{"compound": "amorphous In-Ga-Zn oxide (In:Ga:Zn = 1:3:6)", "system": "H atom (neighbours Ga at 1.53 Å (which has 3 O); nearest O at 2.72 and 2.78 Å; H at 2.01 Å) at an O vacancy holding two H (charge 0; as two H on metals; the missing O was bonded to 1 In, 1 Ga and 1 Zn; nearest metals Ga at 2.2 Å, Zn at 2.2 Å, In at 2.3 Å, Zn at 3.3 Å and Zn at 3.5 Å)", "method": "r2SCAN", "remark": "such values missed their lab check, which had only other elements; a learned potential made the glass", "²H C_Q [MHz]": 0.083, "quadrupolar asymmetry parameter ηQ": 0.01}
{"compound": "a-InGaZnO4 at a low density of 4.75 g/cm³", "system": "H atom (neighbours Ga at 1.59 Å (which has 3 O); nearest O at 2.72 and 2.75 Å) at an O vacancy holding one H (charge -1; as H on metal; the missing O was bonded to 2 In, 1 Ga and 1 Zn; nearest metals Ga at 1.7 Å, Zn at 2.6 Å, In at 2.6 Å, In at 3.0 Å and Zn at 3.4 Å)", "method": "r2SCAN", "remark": "such values missed their lab check, which had only other elements; a learned potential made the glass; it may ionize in a larger cell; metals trap two of the electrons, and in HSE06 such forms are almost never as stable as charge +1; includes a lasting rearrangement of the glass", "²H C_Q [MHz]": 0.070, "quadrupolar asymmetry parameter ηQ": 0.06}
{"compound": "amorphous In-Ga-Zn oxide (In:Ga:Zn = 4:2:3)", "system": "H atom (neighbours In at 1.82 Å (which has 5 O), In at 2.03 Å (5 O), Ga at 2.15 Å (4 O); nearest O at 2.24 and 2.32 Å) at interstitial H (charge -1; as H on metal; nearest metals In at 1.8 Å, In at 2.0 Å, Ga at 2.1 Å, In at 2.6 Å and In at 3.5 Å)", "method": "r2SCAN", "remark": "such values missed their lab check, which had only other elements; a learned potential made the glass; usually not the lowest form at this charge", "²H C_Q [MHz]": 0.042, "quadrupolar asymmetry parameter ηQ": 0.62}
{"compound": "a-InZnO (In:Zn = 1:3)", "system": "H atom (of a hydroxyl; nearest O at 1.010 and 1.50 Å; its O has Zn at 2.00 Å (which has 3 O), Zn at 2.02 Å (5 O), In at 2.16 Å (6 O)) at interstitial H (charge -1; as a hydroxyl; nearest metals Zn at 2.3 Å, Zn at 2.4 Å, In at 2.7 Å, Zn at 2.7 Å and Zn at 2.8 Å)", "method": "r2SCAN", "remark": "such values missed their lab check, which had only other elements; a learned potential made the glass; it may ionize in a larger cell; metals trap two of the electrons, and in HSE06 such forms are almost never as stable as charge +1", "²H C_Q [MHz]": 0.168, "quadrupolar asymmetry parameter ηQ": 0.06}
{"compound": "a-InZnO (In:Zn = 1:5)", "system": "H atom (of a hydroxyl; nearest O at 0.970 and 2.47 Å; its O has Zn at 2.06 Å (which has 4 O), Zn at 2.07 Å (4 O), Zn at 2.09 Å (4 O)) at interstitial H (charge +1; as a hydroxyl; nearest metals Zn at 2.4 Å, Zn at 2.5 Å, Zn at 2.5 Å, Zn at 2.6 Å and Zn at 2.7 Å)", "method": "r2SCAN", "remark": "such values missed their lab check, which had only other elements; a learned potential made the glass; includes a lasting rearrangement of the glass", "²H C_Q [MHz]": 0.293, "quadrupolar asymmetry parameter ηQ": 0.04}
{"compound": "amorphous In-Ga-Zn-O (In:Ga:Zn = 1:3:2)", "system": "H atom (neighbours Ga at 1.69 Å (which has 3 O), In at 1.98 Å (4 O); nearest O at 2.69 and 2.77 Å) at an O vacancy holding one H (charge +1; as H on metal; the missing O was bonded to 2 In, 1 Ga and 1 Zn; nearest metals Ga at 1.7 Å, In at 2.1 Å, In at 2.6 Å, Zn at 2.6 Å and Ga at 3.7 Å)", "method": "LAK on r2SCAN geometries", "remark": "such values missed their lab check, which had only other elements; a learned potential made the glass", "²H C_Q [MHz]": 0.063, "quadrupolar asymmetry parameter ηQ": 0.34}
{"compound": "amorphous In-Ga-Zn-O (In:Ga:Zn = 1:1:2)", "system": "H atom (of a hydroxyl; nearest O at 0.995 and 1.64 Å; its O has Zn at 2.06 Å (which has 5 O), Zn at 2.12 Å (5 O), In at 2.20 Å (5 O)) at interstitial H (charge -1; as a hydroxyl; nearest metals In at 2.5 Å, In at 2.6 Å, Zn at 2.6 Å, Zn at 2.8 Å and In at 2.9 Å)", "method": "r2SCAN", "remark": "such values missed their lab check, which had only other elements; a learned potential made the glass; metals trap two of the electrons, and in HSE06 such forms are almost never as stable as charge +1", "²H C_Q [MHz]": 0.200, "quadrupolar asymmetry parameter ηQ": 0.06}
{"compound": "amorphous In-Ga oxide (In:Ga = 2:1)", "system": "H atom (neighbours In at 1.86 Å (which has 5 O), In at 2.13 Å (5 O); nearest O at 2.65 and 2.73 Å) at an O vacancy holding two H (charge 0; as two H on metals; the missing O was bonded to 4 In; nearest metals In at 2.1 Å, In at 2.2 Å, In at 2.6 Å, In at 2.6 Å and In at 3.5 Å)", "method": "r2SCAN", "remark": "such values missed their lab check, which had only other elements; a learned potential made the glass", "²H C_Q [MHz]": 0.036, "quadrupolar asymmetry parameter ηQ": 0.61}